According to GGA-PBE, a substitutional As impurity at the Se site in hexagonal HfReS₂Se₂ (#187) (under +2.4% of biaxial strain in the (0001) plane (on the ordered crystal's own axes), 1 in 8) (remark: doubtful: it includes the strain energy of another functional's geometry) has a substitution energy of 2.0 eV.